First-principles data

Y2MgF8 in C2/m; DFT (r2SCAN); EFG V_zz (Y): 8.22 ×10²¹ V/m²; EFG asymmetry parameter η at the Y site: 0.72; EFG V_zz (Mg): -2.11 ×10²¹ V/m²; EFG asymmetry parameter η at the Mg site: 0.23; Mg quadrupolar coupling magnitude: 10.1 MHz; highest-frequency Mg NQR line: 3.01 MHz
CaFeRh in Imma; DFT (r2SCAN); EFG V_zz (Ca): -0.88 ×10²¹ V/m²; EFG asymmetry parameter η at the Ca site: 0.59; Ca quadrupolar coupling magnitude: 0.873 MHz; highest-frequency Ca NQR line: 0.180 MHz; EFG V_zz (Fe): -5.27 ×10²¹ V/m²; EFG asymmetry parameter η at the Fe site: 0.53